Ga₂GeO₅ (No. 63) | DFT (r2SCAN) | formation energy: -1.93 eV per atom
CdZnTeS (No. 160) | r²SCAN+rVV10 | formation energy: -0.67 eV per atom
half-Heusler LiMgSb (No. 216) | r²SCAN+rVV10 | formation energy: -0.47 eV per atom
Cu₃NbO₄ (No. 121) | DFT (r2SCAN) | formation energy: -1.36 eV per atom
Nb₄GaC₃ (No. 194) | DFT (r2SCAN) | formation energy: -0.66 eV per atom
ZrNiSb (No. 62) | DFT-LDA | formation energy: -0.72 eV per atom
CaMnSe₂ (No. 156) | r²SCAN+rVV10 | formation energy: -1.50 eV per atom
Ba₃Sc₂O₆ (No. 139) | DFT (r2SCAN) | formation energy: -3.33 eV per atom
CaV2O5 (Pmmn) | r²SCANh | formation energy: -2.99 eV per atom
Sc₄TiN₅ (No. 139) | DFT (r2SCAN) | formation energy: -2.12 eV per atom
post-perovskite calcium iridate | hybrid DFT (HSE06) | formation energy: -1.73 eV per atom
AgPd₂Se₃ (No. 164) | r²SCAN+rVV10 | formation energy: -0.31 eV per atom
zirconium diarsenide (ZrAs₂) (No. 62) | r²SCAN+rVV10 | formation energy: -1.00 eV per atom
Er2Fe2Ge2C (C2/m) | DFT (r2SCAN) | formation energy: -0.59 eV per atom
Y2Hf2N3 (R-3m) | DFT (r2SCAN) | formation energy: -1.59 eV per atom
TmMnGe (No. 189) | DFT (r2SCAN) | formation energy: -0.70 eV per atom
scheelite-type potassium pertechnetate | DFT (r2SCAN) | formation energy: -1.85 eV per atom; vs expt.: formation enthalpy = -1035.1 kJ/mol (298 K)
Nb2RuB2 (P4/mnc) | DFT (r2SCAN) | formation energy: -0.69 eV per atom
Fe₃Co₂ (No. 166) | DFT (r2SCAN) | formation energy: -0.16 eV per atom
LiCaAs (No. 62) | DFT (r2SCAN) | formation energy: -1.24 eV per atom
CaGa₂GeN₄ (No. 121) | DFT (r2SCAN) | formation energy: -0.59 eV per atom
Li₂B₂O₄(OH)₄ (No. 14) | r²SCAN+rVV10 | formation energy: -1.62 eV per atom
Ti₆Ga₂N (No. 123) | DFT (r2SCAN) | formation energy: -0.75 eV per atom
PbTi(BO3)2 (R-3) | r²SCAN+rVV10 | formation energy: -2.62 eV per atom